[r2SCAN] Au5Ga3Sr2 (#72): average QTAIM charge of Sr = 1.47 e, average QTAIM charge of Au = -0.84 e, average QTAIM charge of Ga = 0.43 e
[r2SCAN] La6O12Te (#148): average QTAIM charge of La = 2.14 e, average QTAIM charge of Te = 3.35 e, average QTAIM charge of O = -1.35 e
[r2SCAN+rVV10] Fr2I6KY (#225): average QTAIM charge of Fr = 0.88 e, average QTAIM charge of K = 0.80 e, average QTAIM charge of Y = 1.98 e, average QTAIM charge of I = -0.76 e
[r2SCAN+rVV10] AgBaNdSeTe2 (#63): average QTAIM charge of Ag = 0.07 e, average QTAIM charge of Ba = 1.43 e, average QTAIM charge of Nd = 1.80 e, average QTAIM charge of Te = -1.09 e, average QTAIM charge of Se = -1.13 e
[r2SCAN+rVV10] AgErP2Se6 (#163): average QTAIM charge of Ag = 0.36 e, average QTAIM charge of Er = 1.88 e, average QTAIM charge of P = 0.43 e, average QTAIM charge of Se = -0.52 e
[r2SCAN] PrZn2 (#74): average QTAIM charge of Pr = 1.33 e, average QTAIM charge of Zn = -0.66 e
[r2SCAN] Fe4IrMnSi2 (#115): average QTAIM charge of Mn = 0.23 e, average QTAIM charge of Fe = 0.21 e, average QTAIM charge of Ir = -1.46 e, average QTAIM charge of Si = 0.19 e
[r2SCAN+rVV10] I8In2NaRb (#147): average QTAIM charge of Rb = 0.89 e, average QTAIM charge of Na = 0.86 e, average QTAIM charge of In = 1.15 e, average QTAIM charge of I = -0.51 e
[r2SCAN] Ba3Pd (#62): average QTAIM charge of Ba = 0.63 e, average QTAIM charge of Pd = -1.88 e
[r2SCAN] MoRhTaTi (#216): average QTAIM charge of Ti = 1.37 e, average QTAIM charge of Ta = 0.90 e, average QTAIM charge of Mo = -0.68 e, average QTAIM charge of Rh = -1.59 e
[r2SCAN] Al8Co2Sm (#55): average QTAIM charge of Sm = 1.28 e, average QTAIM charge of Co = -4.50 e, average QTAIM charge of Al = 0.97 e
[r2SCAN+U+rVV10] Br6CuSbTl (#5): average QTAIM charge of Tl = 0.73 e, average QTAIM charge of Cu = 0.82 e, average QTAIM charge of Sb = 1.43 e, average QTAIM charge of Br = -0.50 e
[r2SCAN+rVV10] K2LiUSe4 (P2/m): average QTAIM charge of K = 0.79 e, average QTAIM charge of Li = 0.91 e, average QTAIM charge of U = 2.02 e, average QTAIM charge of Se = -1.13 e
[r2SCAN] NiPZr4 (#124): average QTAIM charge of Zr = 0.80 e, average QTAIM charge of Ni = -1.59 e, average QTAIM charge of P = -1.60 e
[r2SCAN] LaAgSi (P63/mmc): average QTAIM charge of La = 1.60 e, average QTAIM charge of Ag = -0.65 e, average QTAIM charge of Si = -0.95 e
[r2SCAN+rVV10] CsSm2Ag3Te5 (Cmcm): average QTAIM charge of Cs = 0.77 e, average QTAIM charge of Ag = 0.11 e, average QTAIM charge of Sm = 1.75 e, average QTAIM charge of Te = -0.92 e
[r2SCAN+U] Na2NiFeF7 (Imma): average QTAIM charge of Na = 0.92 e, average QTAIM charge of Ni = 1.51 e, average QTAIM charge of Fe = 2.14 e, average QTAIM charge of F = -0.78 e
[r2SCAN] antiperovskite AuCa3N: average QTAIM charge of Ca = 1.36 e, average QTAIM charge of Au = -2.03 e, average QTAIM charge of N = -2.05 e
[r2SCAN] SrCaAg4 (Imm2): average QTAIM charge of Sr = 1.36 e, average QTAIM charge of Ca = 1.40 e, average QTAIM charge of Ag = -0.69 e
[r2SCAN] Cs2AmNb2O7 (Cmcm): average QTAIM charge of Cs = 0.84 e, average QTAIM charge of Am = 1.84 e, average QTAIM charge of Nb = 2.76 e, average QTAIM charge of O = -1.29 e
[r2SCAN] SrPdS2 (Cmcm): average QTAIM charge of Sr = 1.58 e, average QTAIM charge of Pd = 0.29 e, average QTAIM charge of S = -0.93 e
[r2SCAN+rVV10] C14H8Br2S2 (#15): average QTAIM charge of C = -0.05 e, average QTAIM charge of H = 0.08 e, average QTAIM charge of S = 0.10 e, average QTAIM charge of Br = -0.08 e
[r2SCAN] Au2MoPd9 (#123): average QTAIM charge of Mo = 1.11 e, average QTAIM charge of Pd = -0.08 e, average QTAIM charge of Au = -0.19 e
[r2SCAN+rVV10] C9H4BrN3S2 (#14): average QTAIM charge of C = 0.20 e, average QTAIM charge of H = 0.10 e, average QTAIM charge of N = -1.32 e, average QTAIM charge of S = 0.91 e, average QTAIM charge of Br = -0.04 e